DFT results

[DFT (PBEsol)] Mg2CdZnSe3S [Cm]: harmonic average of the effective mass of holes over crystal directions = 0.451 m_0, polycrystalline shear modulus in the Voigt-Reuss-Hill approximation = 17.42 GPa, Young's modulus (Voigt–Reuss–Hill average) = 47.21 GPa, maximum phonon frequency at Γ (simulation cell) = 335.6 cm-1, mixing enthalpy with respect to Cm Mg2CdZnSe4 and Cm Mg2CdZnS4 = -7.509 meV atom⁻¹, νH = 0.355
[AK13] Cd2Zn3S4Se [R3m]: harmonic average of the effective mass of holes over crystal directions = 0.591 m_0
[AM05] CdZn3O4 [Amm2]: harmonic average of the effective mass of holes over crystal directions = 0.259 m_0
[PBEsol+D3(BJ)] TlPS2TeSe [P1]: harmonic average of the effective mass of holes over crystal directions = 0.541 m_0
[optB88-vdW] CsRb2TaTe4 [I-42m]: harmonic average of the effective mass of holes over crystal directions = 0.837 m_0
[r2SCAN meta-GGA] Na2LiS3 [Cm]: harmonic average of the effective mass of holes over crystal directions = 1.687 m_0
[DFT-LDA] Mg2CdZnO4 [R-3m] (remark: doubtful): harmonic average of the effective mass of holes over crystal directions = 1.077 m_0
[rVV10] CuCdI3 [C2/m] (remark: doubtful): harmonic average of the effective mass of holes over crystal directions = 1.206 m_0